First-principles data

AlN:Te (P63mc, [Te] = 3.0×10²¹ cm⁻³, 6.25% of N sites), regularly spaced neutral dopants, constrained to the pristine r2SCAN cell, no SO coupling
functional: LAK on r²SCAN geometries
remark: not checked against measurements; the structure may be peculiar to so small a cell
calculated mean position of the lowest impurity band in the majority spin channel within the gap above E_VBM: 0.28 eV
calculated bottom of the lowest in-gap impurity band (majority spin) above the VBM: -0.04 eV
calculated EIB,top − E_VBM for the lowest majority-spin in-gap impurity band: 1.35 eV
degree of filling of the lowest majority-spin impurity band in the forbidden gap: 100 %
Te weight of the lowest majority-spin impurity band in the band gap: 43 %
tellurium-neighbour weight of the lowest majority-spin impurity band in the gap: 9 %

cubic GaAs, (Ga_As + H_i) complex, charge 0, spin 1/2, about Cs symmetry, nucleus: Ga with 4 As at 2.45 to 2.47 Å, 6.22 Å from the atom with the most spin, mean of 2 alike
functional: PBEsol on HSE06 geometries
remark: the isotropic part lacks core polarization
⁶⁹Ga isotropic hyperfine coupling: 29.3 MHz
axial hyperfine coupling constant b of ⁶⁹Ga (with A∥ = a + 2b): 5.16 MHz

MoP (space group P-6m2), WC-type structure, in shear on (0001) along [2-1-10], other stresses relaxed
functional: DFT (PBEsol)
shear component of the Cauchy stress at an imposed shear strain of 21%: 27.5 GPa

Co(CO)3(NO)* ⟶ Co(CO)2(NO)* + CO* on Co/Si-terminated CoSi(100) with an H areal density of 12.8 atoms per nm², slab cell with a surface area of 1.17 nm²
functional: rev-vdW-DF2
remark: this method missed its lab check on clean surfaces' barriers; the layer rearranges into a higher form than its reference, and a lower one may exist; the barrier may be far too high, as the top wasn't joined to the reactant; no saddle, as the path falls straight to the products
maximum energy along the proposed reaction path, relative to the gas-phase reactant: -0.43 eV

reaction 5/3 AlH3(N(CH3)3)(g) + WCl5(g) → W(s) + 5/3 AlCl3(g) + 5/3 N(CH3)3(g) + 5/2 H2(g)
functional: optB88-vdW//rev-vdW-DF2
remark: this method missed its lab check, putting depositions too far uphill
reaction energy (electronic): -4.02 eV
ΔG at 200 °C with each gas at 1 bar: -5.99 eV
ΔG at 300 °C with each gas at 1 bar: -6.37 eV
ΔG at 400 °C with each gas at 1 bar: -6.76 eV

first transition state in the aqueous cleavage of the Sn-O bond of Sn(OH)3-OSn(OH)3 (a cluster model of SnO2) by NH2OH (by its O), 3 further explicit waters, etchant at 1 mol/L, a path on which the metal first binds the new group; at this point: Sn-O forms and H transfer
functional: ωB97M-V/SMD//B3LYP-D4
Sn-O WBO (bond to leaving group): 0.45
intrinsic atomic orbital (IAO) charge on the Sn center: 1.96 e
IAO charge on the leaving O: -0.85 e
WBI of the forming Sn–O bond: 0.06

Ta(SiH3)F4 → TaF4 + SiH3 (gas phase)
functional: CCSD(T)//ωB97X-D3(BJ)
remark: not checked against measurements
D_0: 2.31 eV

amorphous indium gallium zinc oxide with an atomic ratio of In:Ga:Zn = 3:1:2, O atom (bonded to 2 In, 1 Ga and 1 Zn; 3.94 Å from the defect) at an O vacancy (charge 0; the missing O was bonded to 3 In; nearest metals In at 1.9 Å, In at 1.9 Å, In at 2.3 Å, Zn at 3.5 Å and Zn at 3.5 Å)
functional: DFT (r2SCAN)
remark: such values missed their lab check; a learned potential made the glass; the sign means little, as η is near 1
¹⁷O quadrupole coupling C_Q (eQV_zz/h): 4.14 MHz
asymmetry parameter η of the electric field gradient tensor: 0.90

In dangling-bond defect (two In–P back bonds, one In–O) in the interfacial region of HfO2 on In-terminated InP(001), 0.9 Å into the InP from interface 2, the lower cation-terminated (001) face of InP against HfO2, total charge 0, reaction: In-H → bare In + H in a nearby bond
functional: DFT (r2SCAN)
remark: one path at one site in one model; the bonds that change differ from those named; the products have a lower arrangement; only H's modes are counted; not checked against measurements
ΔE_ZPE‡ (forward, H): -0.036 eV
ZPE(TS) − ZPE(initial state), D isotope: -0.025 eV
ΔZPE of the reverse barrier with hydrogen: -0.088 eV
zero-point correction to the reverse barrier with deuterium: -0.062 eV
ZPE(final state) − ZPE(initial state), H isotope: 0.052 eV
ΔZPE of reaction for D: 0.037 eV

Co at the Σ9 (221)[1-10] symmetric tilt grain boundary in fcc Rh, substituted for Rh, areal solute concentration 4.62 atoms/nm²
functional: DFT (PBEsol)
magnetic moment of the Co solute: 1.56 μ_B

gas-phase insertion transition state [NiCl2···SiF2]‡ leading to Ni(SiClF2)Cl, step 2 of 2 on the triplet surface
functional: ωB97X-D3(BJ)
imaginary frequency ν‡ (absolute value): 72 cm⁻¹
sum of Hirshfeld atomic charges Σq over the fragment from reactant 1: -0.02 e
Nα − Nβ on the first reactant fragment: 1.87

Hf at the Σ9 (114)[1-10] symmetric tilt grain boundary in bcc Mo, substituting for Mo 2.1 Å from the boundary plane, one solute atom per 0.84 nm²
functional: DFT (r2SCAN)
remark: this method missed its lab check
solute binding energy relative to a substitutional site in bulk Mo, negative if bound: -0.04 eV